| compound | system | functional | result |
|---|---|---|---|
| gaseous Ba(OH)2⁺ | doublet, cation of: dihydroxobarium | ωB97X-D3(BJ) | Ba partial atomic charge (Hirshfeld) 1.28 e; Hirshfeld (stockholder) charge on each hydroxo group -0.14 e; unpaired spin population on barium from Hirshfeld analysis -0.01; Hirshfeld spin population per hydroxo ligand 0.50 |
| gaseous BaMe2 | name: dimethylbarium | ωB97X-D3(BJ) | Ba partial atomic charge (Hirshfeld) 0.94 e; Hirshfeld charge on each CH3 ligand -0.47 e |
| gaseous BaI⁻ | singlet, anion of: barium monoiodide | ωB97X-D3(BJ) | Ba partial atomic charge (Hirshfeld) -0.49 e; I partial atomic charge (Hirshfeld) -0.51 e |
| gaseous BaBr⁻ | singlet, anion of: barium monobromide | ωB97X-D3(BJ) | Ba partial atomic charge (Hirshfeld) -0.48 e; Br partial atomic charge (Hirshfeld) -0.52 e |
| gaseous BaF⁻ | singlet, anion of: barium monofluoride | ωB97X-D3(BJ) | Ba partial atomic charge (Hirshfeld) -0.49 e; F partial atomic charge (Hirshfeld) -0.51 e |
| gaseous BaH | name: barium monohydride | ωB97X-D3(BJ) | Ba partial atomic charge (Hirshfeld) 0.37 e; H partial atomic charge (Hirshfeld) -0.37 e; unpaired spin population on barium from Hirshfeld analysis 0.98; unpaired spin population on hydrogen from Hirshfeld analysis 0.02 |
| gaseous BaMe | name: methylbarium | ωB97X-D3(BJ) | Ba partial atomic charge (Hirshfeld) 0.46 e; Hirshfeld (stockholder) charge of the coordinated methyl group -0.46 e; unpaired spin population on barium from Hirshfeld analysis 0.97; spin population on the CH₃ ligand from Hirshfeld analysis 0.03 |
| gaseous BaF2⁺ | doublet, cation of: barium difluoride | ωB97X-D3(BJ) | Ba partial atomic charge (Hirshfeld) 1.38 e; partial charge per F atom (Hirshfeld) -0.19 e; unpaired spin population on barium from Hirshfeld analysis -0.01; Hirshfeld atomic spin population of each F 0.50 |